First-principles data

Within TASK, S_O near the a-Al2O3/monolayer MoS2 interface (a-Al2O3 side, 6.6 Å from interface 1, site with 3 Al nearest neighbors) (remark: one site in one model; one charge is only metastable; the same calculation in HSE06 missed its lab check) is found to have a defect level (+1/0) above the valence band edge of monolayer MoS2 of -0.99 eV.
Within r²SCAN+rVV10, a near-interfacial H_i defect in the a-HfO2/single-layer MoS2 heterostructure (within amorphous HfO2, 0.5 Å off interface 2, attached to 1 O in charge state q = +1, to 1 S in charge state q = -1) (remark: one site in one model; one charge is only metastable; the same calculation in HSE06 missed its lab check) is found to have a defect level (+1/-1) above the valence band edge of monolayer MoS2 of 2.62 eV.